Computed values

r2SCAN ΔSCF on r2SCAN+rVV10 geometries run on bare β-Ga2O3(010), surface Ga atom (bonded to 3 O, and to O of the adsorbate; 0.4 Å below the adsorbate-free surface's top heavy atom) beside intact adsorbed HCOOH, coverage 0.73 per nm² (remark: its lab check passed, but had no case like this; the surface is metastable, as it has a lower form; its calibration, in a metal, may not carry over; at best metastable, as a reacted form is lower; a bond of the surface opens) finished: Ga 2p3/2 core ionization energy (relative to the vacuum level of the surface with no adsorbate, calibrated using one experimental peak) = 1123.36 eV
PBEsol ΔSCF on r2SCAN+rVV10 geometries run on bare (10-10) face of GaN, surface Ga atom (bonded to 3 N, and to Cl of the adsorbate; 0.2 Å below the adsorbate-free surface's top heavy atom; one of 3 alike) beside reacted Si2Cl6 (split into Cl4Si2 (on Ga and N) and 2 × Cl (on Ga)), areal coverage of 1.01 per square nanometer (remark: its lab check passed, but had no case like this; its calibration, in a metal, may not carry over; other products may be lower) finished: Ga 2p3/2 core ionization energy (relative to the vacuum level of the surface with no adsorbate, calibrated using one experimental peak) = 1121.91 eV